DFT results

W interstitial at the 30° Shockley partial dislocation in silicon (Fd-3m, No. 227) (Burgers vector 1/6⟨112⟩, line along ⟨110⟩, glide plane (111), core structure: glide set, with its core atoms paired along the line, one defect per 15.4 Å of line) was studied in r2SCAN (remark: this method missed its lab check), where its defect–dislocation binding energy for q = 0, positive for attraction equals 0.11 eV and its defect–dislocation binding energy for q = +1, positive for attraction equals 0.18 eV. Interstitial H at the C core of the Lomer edge dislocation in SiC (F-43m) (Burgers vector 1/2⟨110⟩, line along ⟨110⟩, glide plane (001), core structure: 5/7 ring, one defect per 12.3 Å of line) was studied in r2SCAN (remark: this method missed its lab check in Si; the crystal between the cell's cores is strongly sheared), where its defect–dislocation binding energy for q = +1, positive for attraction equals 1.31 eV and its defect–dislocation binding energy for q = -1, positive for attraction equals 1.12 eV. Within r2SCAN, the Ga vacancy at the As-core 90° Shockley partial in gallium(III) arsenide (F-43m, No. 216) (Burgers vector 1/6⟨112⟩, line along ⟨110⟩, glide plane (111), core structure: glide set, with the double-period reconstruction, one defect per 16.0 Å of line) (remark: this method missed its lab check in Si; includes the potential of a charged line, which depends on the cell) is found to have an E_b to the dislocation (E_b > 0 attractive), E_F at midgap, q_core = -3, q_bulk = -2 of 1.85 eV, a defect–dislocation binding energy for q = -1, positive for attraction of 1.82 eV, a defect–dislocation binding energy for q = -2, positive for attraction of 1.44 eV and a defect–dislocation binding energy for q = -3, positive for attraction of 1.90 eV.